When a (100) film of KGeF3 (about 14 Å thick (on the ordered crystal's own axes), with Rb for the outermost K) is calculated with GGA-PBEsol, the ionization potential (IP) is 4.89 eV.
When the (11-20) surface of Cs3GaF6 (R-3) (10.1 Å film) is calculated with LDA (remark: doubtful: the cells may differ in a second way, such as a distortion that only some of them made, so their differences needn't come from the stated change), the ionization potential (IP) is 7.25 eV.
We ran r2SCAN+D3(BJ) on a (001)-oriented surface of lithium tungsten oxide-IV (C2/c) (12.5 Å thick) and found that its ionization potential (IP) is 7.53 eV.
When a sheet of In2TeS (R3m) (1-layer slab) is calculated with rVV10 (remark: doubtful), the ionization potential (IP) is 5.87 eV.
We ran r²SCAN on a (11-20)-oriented surface of Sn5STe4 (R-3m) (8.8 Å thick) and found that its ionization potential (IP) is 4.61 eV.
We ran GAM on a (010)-oriented surface of CsTl4I5 (Immm) (10.6 Å thick) and found that its ionization potential (IP) is 5.05 eV.
When a (010)-oriented surface of Cd3Hg2S2Te3 (Cm) (4.4 Å thick) is calculated with GGA-PBEsol, the ionization potential (IP) is 5.44 eV.
We ran vdW-DF3-opt2 on the (100) surface of Cu2O (Cmcm) (7.4 Å film) and found that its ionization potential (IP) is 5.59 eV. When Cu2O (Pn-3m) is measured, the ionisation energy is 5.15 eV (photoemission threshold).
When a sheet of ZrSn2Se6 (R-3) (1-layer slab) is calculated with r2SCAN+D3(BJ), the ionization potential (IP) is 6.43 eV.
We ran GGA-PBEsol on a (11-20)-oriented surface of BaTlAs (P3m1) (11.5 Å thick) and found that its ionization potential (IP) is 3.48 eV.
When a (010)-oriented surface of Cd2HgTe3 (Imm2) (6.9 Å thick) is calculated with optB86b-vdW, the ionization potential (IP) is 5.15 eV.
When a (11-20)-oriented surface of InGaP2 (R-3m) (9.9 Å thick) is calculated with vdW-DF3-opt2, the ionization potential (IP) is 4.98 eV.